First-principles data

| Crystal | System | Functional | q_Bader(N) for one atom 1.5 Å from the defect center [e] | q_Bader(Al) for one atom 2.4 Å from the defect center [e] | 2-atom average QTAIM charge for the lower-valued of 2 kinds of N site 2.6 Å from the defect centre [e] | N Bader charge averaged over 2 atoms of the type with the higher signed value among 2 types 2.6 Å from the defect center [e] | q_Bader(Al) for one atom 2.7 Å from the defect center [e] | q_Bader(Al) for one atom 2.8 Å from the defect center [e] |
|---|---|---|---|---|---|---|---|---|
| AlN | complex of substitutional Si on the Al site and substitutional Y on the Al site (SiAl–YAl), charge -1 | DFT (r2SCAN) | -2.28 | 2.36 | -2.39 | -2.29 | 2.39 | 2.40 |